Task: estimate the one-shot HSE06 on r2SCAN+rVV10 orbitals and geometries result for a substrate-free ZrO<sub>2</sub> film with a thickness of 8 cation layers, cut parallel to the (011) plane of the polar Pca21 crystal (top and bottom surfaces each with 2 adsorbed H<sub>2</sub>O per 38 Å² cell, polar direction c) (remark: not checked against measurements; it may have no barrier to the lower form; sensitive to the arrangement of H; only metastable; the k-mesh can miss a band edge).
Answer: E<sub>vac</sub> − E<sub>CBM</sub>(bulk) at the positive polar face 0.01 eV and bulk-referenced electron affinity (negative polarization face) 2.06 eV

Q: What does r2SCAN+rVV10 give for a freestanding HfO<sub>2</sub> membrane with (110) faces and 6 cation layers, derived from the tetragonal P42/nmc polymorph (3.6 × 3.6 × 5.2 Å cell setting, bare surfaces, lateral lattice parameters relaxed under symmetry constraints, areas from the unrelaxed slab) (remark: not checked against measurements; keeps its phase only while its symmetry is held; the k-mesh can miss a band edge)?
A: The EA (bulk band edge, mean of both faces) is 3.23 eV.

Q: What does one-shot HSE06 on r2SCAN+rVV10 orbitals and geometries give for a free-standing (11-20) film of 8 cation layers cut from wurtzite (P63mc) AlN (bare) (remark: not checked against measurements; the k-mesh can miss a band edge)?
A: The EA (bulk band edge, mean of both faces) is 1.23 eV.

Task: estimate the HSE06 on r2SCAN+rVV10 geometries result for a free-standing (100) film of 8 cation layers cut from θ (C2/m) Al2O3 (indexed on a 11.8 × 2.9 × 5.6 Å cell, bare) (remark: not checked against measurements; the k-mesh can miss a band edge).
Answer: EA (bulk band edge, mean of both faces) 1.19 eV

Q: What does r2SCAN+rVV10 give for a free-standing (100) film of 4 cation layers cut from rock salt (Fm-3m) ZnO (bare) (remark: not checked against measurements; the k-mesh can miss a band edge)?
A: The EA (bulk band edge, mean of both faces) is 3.73 eV.

Q: What does r2SCAN+rVV10 give for a substrate-free cubic CeO<sub>2</sub> film (Fm-3m fluorite phase, (110) orientation, 5 cation layers) (unpassivated) (remark: not checked against measurements; the k-mesh can miss a band edge)?
A: The EA (bulk band edge, mean of both faces) is 3.29 eV.

Q: What does one-shot HSE06 on r2SCAN+rVV10 orbitals and geometries give for a free-standing (001) film of 10 cation layers cut from rutile (P42/mnm) TiO2 (at +2% biaxial strain, bare) (remark: not checked against measurements; one-shot gaps come out too wide in this compound; the k-mesh can miss a band edge)?
A: The bulk-referenced EA on the higher-vacuum-level side of the slab is 2.80 eV and the electron affinity (EA) based on the bulk conduction band edge, on the side where the vacuum level is lower is 2.76 eV.

Task: estimate the r2SCAN+rVV10 result for a free-standing (001) slab of monoclinic (P21/c) Hf<sub>0.5</sub>Zr<sub>0.5</sub>O<sub>2</sub> with 6 cation layers (alternate-plane Hf/Zr ordering, 1×2 lateral supercell, bare surfaces) (remark: not checked against measurements; the k-mesh can miss a band edge).
Answer: EA (bulk band edge, mean of both faces) 3.66 eV